Simulation summary

With r2SCAN+D3(BJ)-ATM, we obtain for tetragonal Ca₄ClF₃At₄ (I4̄2m) (remark: doubtful: the cell and its end members may not have kept one structure) a CaFAt–CaClAt mixing energy (P4/nmm endmembers as reference) of 49.71 meV atom⁻¹.
With rev-vdW-DF2, we obtain for tetragonal Ca₂ClFAt₂ (P4̄m2) (remark: doubtful: the cell and its end members may not have kept one structure) a CaFAt–CaClAt mixing energy (P4/nmm endmembers as reference) of 96.76 meV atom⁻¹.